Simulation summary

With HSE06 hybrid DFT, we obtain for Al2 Cd1 Co4 Mn1 [Pmmm] (remark: doubtful: the cell isn't fully relaxed) an atomic volume of 14 Å3/atom.